First-principles data

crystal, case, method, remark, reaction energy (each species adsorbed separately) [eV]
reaction Ru(PhEt)(chd)* + O* → Ru(cyclo[CH2CHCHCHCHCH])(PhEt)* + OH* on Ru(0001), "PhEt: ethylbenzene, chd: 1,3-cyclohexadiene", rev-vdW-DF2, this method puts whole depositions too far uphill, -1.47
conversion of adsorbed C2H5 and adsorbed oxygen into adsorbed CH3CH and adsorbed OH on Rh(211), -, optB88-vdW//rev-vdW-DF2, not checked against measurements, -0.32